First-principles data

When triclinic CaGe2O5 is calculated with hybrid DFT (HSE06), the computed direct band gap is 5.30 eV.
When orthorhombic ZrSn2Te4 in No. 55 is calculated with r2SCAN+rVV10, the computed direct band gap is 0.23 eV.
When orthorhombic MgZnSiO4 in No. 62 is calculated with HSEsol, the computed direct band gap is 5.25 eV, the crystal density is 4.20 g cm⁻³ and the formation energy with respect to competing phases is 32 meV per atom.
We ran hybrid DFT (HSE06) on triclinic W8O23(O2) in No. 1 and found that its computed direct band gap is 2.52 eV.